## Tl4P2O7 (P-3m1, No. 164)
r2SCAN+rVV10 results
formation energy: -1.82 eV/atom

## double perovskite La2MgGeO6
r2SCAN+rVV10 results
formation energy: -3.19 eV/atom

## K3AuTe (Pnma)
r2SCAN meta-GGA results
formation energy: -0.81 eV/atom

## Ho8Cr7TeO32 (I222, No. 23)
r2SCAN+U results
formation energy: -2.75 eV/atom

## Nb2W3 (I4/mmm)
r2SCAN meta-GGA results
formation energy: -0.06 eV/atom

## LaAgSi2 (Cmcm)
DFT (PBEsol) results
formation energy: -0.62 eV/atom

## D022-TiGa3 (I4/mmm)
DFT (PBEsol) results
formation energy: -0.43 eV/atom

## Na4PbO4 (P-1, No. 2)
r2SCAN meta-GGA results
formation energy: -1.43 eV/atom

## Ba7CaCr8F40 (P1, No. 1)
r2SCAN+U results
formation energy: -3.60 eV/atom

## K2PtAs2Se6 (P-3, No. 147)
r2SCAN+rVV10 results
formation energy: -0.62 eV/atom

## Cu2HfGa (P63/mmc, No. 194)
r2SCAN+rVV10 results
formation energy: -0.33 eV/atom

## CuMg2InS4 (I-42m, No. 121)
HSE06 hybrid DFT results
formation energy: -1.10 eV/atom

## Ta4Ni2C (Fd-3m, No. 227)
r2SCAN meta-GGA results
formation energy: -0.47 eV/atom

## HfB12 (Fm-3m, No. 225)
r2SCAN+rVV10 results
formation energy: -0.20 eV/atom

## Ag2HgSnSeS3 (P1, No. 1)
HSE06 hybrid DFT results
formation energy: -0.33 eV/atom

## CaMg15Nb32O96 (C2)
r2SCAN meta-GGA results
formation energy: -3.00 eV/atom

## Tb3Mn2C6 (P63/m, No. 176)
r2SCAN meta-GGA results
formation energy: -0.37 eV/atom

## LaPtO3 (P21/c, No. 14)
r2SCAN meta-GGA results
formation energy: -2.19 eV/atom

## CaRh4P3 (P4/mmm, No. 123)
r2SCAN meta-GGA results
formation energy: -1.00 eV/atom

## SrZn7O8 (P3m1)
HSE06 hybrid DFT results
formation energy: -1.64 eV/atom

## ZrCoGa5 (P4/mmm, No. 123)
r2SCAN+rVV10 results
formation energy: -0.43 eV/atom

## SrLa4Pt4 (Pnma)
r2SCAN meta-GGA results
formation energy: -1.08 eV/atom

## Bi3ScO6 (R-3)
HSE06 hybrid DFT results
formation energy: -1.71 eV/atom

## Rb8Na15AgSb8Se32 (I-4, No. 82)
HSEsol results
formation energy: -0.85 eV/atom